Computed values

At the PBE+D3(BJ) level, an atomically thin sheet of monoclinic Sn$_2$S$_3$Se (Pm, #6) (2 ML) (remark: doubtful) shows a CBM depth below vacuum of 5.45 eV.